Calculated properties

When HfCl4 adsorbed on a full inhibitor layer of butyl(dimethylamino)dimethylsilane (bound by SiMe2(nBu)(NMe2) → SiC8H20N* + ½ H2; 1.9 per nm²), less one molecule per cell, on bare Ru(0001) (1.57 nm² cell) is calculated with r2SCAN+rVV10, the shortest adsorbate–surface Cl–Ru distance (Cl of the adsorbate, Ru of the surface) is 2.50 Å, the shortest adsorbate–surface Hf–Ru distance (Hf of the adsorbate, Ru of the surface) is 2.50 Å, the Hf height of the precursor above the pristine layer's top heavy atom is -4.6 Å and the adsorbate net charge from Bader analysis is -0.54 e.